Q: What does r2SCAN+U give for YFeTeO6 (P-31c)?
A: The total magnetic moment per atom is 0.00 μB/atom.

Task: estimate the DFT (r2SCAN) result for CsK2PuO5 (Immm, no. 71).
Answer: total magnetic moment per atom 0.00 μB/atom

Q: What does DFT (r2SCAN) give for BaReO4 (I41/a, no. 88)?
A: The total magnetic moment per atom is 0.00 μB/atom.

Task: estimate the DFT (r2SCAN) result for MnIr6Al5 (Cmmm).
Answer: total magnetic moment per atom 0.38 μB/atom